DFT results

compound & space group & case & method & remark & result \\
\hline
hexagonal silicon carbide & P63mc, No. 186 & interstitial N at the core of the basal 90° Shockley partial dislocation with C core atoms, 4H polytype, Burgers vector 1/3⟨1-100⟩, line along ⟨11-20⟩, glide plane (0001), core structure: glide set, with the single-period reconstruction, one defect per 12.3 Å of line & HSE06 on r²SCAN geometries & the same calculation in r2SCAN missed its lab check in Si; the core shifts or is rebuilt, so it depends on the defects' spacing & binding energy to the dislocation (positive = attractive) for a mid-gap Fermi level, charge state +1 at the core and 0 in the bulk 6.11 eV; E_b to the dislocation (q = +1, E_b > 0 attractive) 6.73 eV; E_b to the dislocation (q = 0, E_b > 0 attractive) 5.72 eV; E_b to the dislocation (q = -1, E_b > 0 attractive) 5.15 eV \\
Si & Fd-3m & interstitial W at the 90° Shockley partial, Burgers vector 1/6⟨112⟩, line along ⟨110⟩, glide plane (111), core structure: glide set, with the single-period reconstruction, one defect per 15.4 Å of line & HSE06 on r²SCAN geometries & the same calculation in r2SCAN missed its lab check & E_b to the dislocation (q = 0, E_b > 0 attractive) 0.87 eV; E_b to the dislocation (q = +1, E_b > 0 attractive) 0.81 eV \\
GaAs & F-43m & Cd on Ga's site at the As core of the 90° Shockley partial, Burgers vector 1/6⟨112⟩, line along ⟨110⟩, glide plane (111), core structure: glide set, with the double-period reconstruction, one defect per 16.0 Å of line & HSE06 on r²SCAN geometries & the same calculation in r2SCAN missed its lab check in Si; includes the potential of a charged line, which depends on the cell & E_b to the dislocation (E_b > 0 attractive), E_F − E_VBM = 0.25 eV 0.74 eV; E_b to the dislocation (E_b > 0 attractive), E_F − E_VBM = 1.11 eV 0.74 eV \\
cubic indium phosphide & F-43m, No. 216 & selenium on the phosphorus sublattice at the P-core 30° Shockley partial dislocation, Burgers vector 1/6⟨112⟩, line along ⟨110⟩, glide plane (111), core structure: glide set, with its core atoms paired along the line, one defect per 16.7 Å of line & r2SCAN & this method missed its lab check in Si; only the best place tried, as it's hardly bound or is repelled; includes the potential of a charged line, which depends on the cell & E_b to the dislocation (q = +1, E_b > 0 attractive) -0.03 eV \\
cubic germanium & Fd-3m, No. 227 & nitrogen interstitial at the 90° Shockley partial, Burgers vector 1/6⟨112⟩, line along ⟨110⟩, glide plane (111), core structure: glide set, with the double-period reconstruction, one defect per 16.1 Å of line & HSE06 on r²SCAN geometries & the same calculation in r2SCAN missed its lab check in Si; the core shifts or is rebuilt, so it depends on the defects' spacing; an electronic state is unsure & E_b to the dislocation (q = -1, E_b > 0 attractive) 1.99 eV \\